First-principles data

1. ZnSnO3 in non-crystalline form, reaction Zn-O + H2 → Zn-H + H-O of one molecule with one Zn-O bond, for cleavage of one typical Zn–O bond of length 2.06 Å, Zn center bound to 5 O, departing O bound to 2 Sn and 2 Zn, angles at O of 104°, 109° and 110° to the bond: r²SCAN+rVV10 (remark: a learned potential made the glass; reducing the cations instead may be far more favourable; the attacked bond doesn't fully break; a higher saddle may lie on the way) ZPE correction to the barrier measured from the separated reactants (free gas and empty glass) 0.09 eV
2. amorphous MgSiO3, reaction Mg-O + H2 → Mg-H + H-O of one molecule with one Mg-O bond, at one 2.01 Å bond picked for a low transition state, with the attacked Mg bonded to 4 O, and the leaving O to 1 Si and 3 Mg at angles of 88°, 91° and 122° to the bond: r²SCAN+rVV10 (remark: a learned potential made the glass; other bonds change too; rough, as the saddle's unstable mode wasn't resolved; includes a lasting rearrangement of the glass; a higher saddle may lie on the way) ZPE correction to the barrier measured from the separated reactants (free gas and empty glass) 0.21 eV
3. amorphous Si3N4 surface terminated with 4.3 NH2 and 4.3 NH per nm², etch step (*N)2SiF2 + HCl(g) → (*N)SiClF2 + *NH (HCl breaking the Si-N back bond; once the site has reacted with 1 HF), Si site with initial bond lengths Si-F 1.59, 1.60 Å and Si-N 1.71, 1.73 Å, breaking the 1.71 Å bond, 1.16 nm² cell: r²SCAN+rVV10 (remark: one patch of a glass that a learned potential made; one site of one small amorphous model; the saddle covers only a later part of the step; the saddle may be that of another motion; the surface is metastable, as it has a lower form) ZPE correction to the transition-state energy relative to the separated reactants 0.15 eV
4. hydroxylated anatase TiO2(001), with 4.7 terminal OH per nm², reaction O-Ti(NMe2)3* + O3 → O-Ti(NMe2)2(NMeCH2-OOOH)* (oxidant's insertion; following O-H* + Ti(NMe2)4 → O-Ti(NMe2)3* + HNMe2; the grafted Ti is bonded to one O of the surface), 1.28 nm² cell: r²SCAN+rVV10 (remark: the starting surface has a lower form) zero-point energy correction to the transition-state energy relative to the separated reactants -0.07 eV, zero-point energy correction to the reaction energy from the separated reactants to the product 0.14 eV
5. Hf2Si2O5N2 in non-crystalline form, reaction Si-O + NH3 → Si-NH2 + H-O of one molecule with one Si-O bond, 1.61 Å Si–O bond, the one site taken for a low TS, attacked Si neighbours 3 O and 1 N, leaving O neighbours 1 Si and 1 Hf, 166° to the bond: r²SCAN+rVV10 (remark: a learned potential made the glass; other bonds change too; the highest of 2 saddles; the attacked bond doesn't fully break; a higher saddle may lie on the way) ZPE correction to the barrier measured from the separated reactants (free gas and empty glass) 0.08 eV